First-principles data

Q: What does LDA (VWN) give for ordered PbS0.5Se0.5 (space group R-3m) (remark: doubtful: it includes the strain energy of another functional's geometry)?
A: The ΔE (vs. Amm2 phase) is -45.70 meV/atom.

Q: What does CHGNet 0.3.0 (machine-learned potential) give for cubic perovskite BTO?
A: The ΔE (vs. Amm2 phase) is 14.37 meV/atom.

Task: estimate the PBEsol result for NaLaZr2O6 (space group Cm) (remark: doubtful: it includes the strain energy of another functional's geometry).
Answer: ΔE (vs. Amm2 phase) 0.14 meV/atom

Task: estimate the PBEsol result for PbZrO3 (PZO) (space group Pnma) (remark: doubtful: it includes the strain energy of another functional's geometry).
Answer: ΔE (vs. Amm2 phase) -6.46 meV/atom

Task: estimate the PBEsol result for RbTaO3 (space group R3m) (remark: doubtful: it includes the strain energy of another functional's geometry).
Answer: ΔE (vs. Amm2 phase) -1.01 meV/atom

Q: What does rigid-ion Morse (force field) give for ordered SrZr0.5Ti0.5O3 (space group Amm2) (relaxed from the Cm phase)?
A: The ΔE (vs. Amm2 phase) is 0.00 meV/atom.

Q: What does PBE give for BaPbZr2O6 (space group Cmmm)?
A: The ΔE (vs. Amm2 phase) is 11.70 meV/atom.

Task: estimate the LDA result for ordered GeS0.5Se0.5 (space group R-3m) (remark: doubtful: it includes the strain energy of another functional's geometry).
Answer: ΔE (vs. Amm2 phase) -28.77 meV/atom

Task: estimate the WC result for KYSn2O6 (space group Fm-3m) (remark: doubtful: it includes the strain energy of another functional's geometry).
Answer: ΔE (vs. Amm2 phase) 171.3 meV/atom

Task: estimate the EAM (force field) result for NiAl (nickel monoaluminide) (space group Amm2) (initial structure: Pm).
Answer: ΔE (vs. Amm2 phase) 0.00 meV/atom

Task: estimate the PBEsol result for ordered SrHf0.5Ti0.5O3 (space group Amm2) (relaxed from the Cm phase).
Answer: ΔE (vs. Amm2 phase) 0.00 meV/atom

Task: estimate the PW91 result for ordered SrZr0.5Hf0.5O3 (space group I4/m) (remark: doubtful: it includes the strain energy of another functional's geometry).
Answer: ΔE (vs. Amm2 phase) -29.47 meV/atom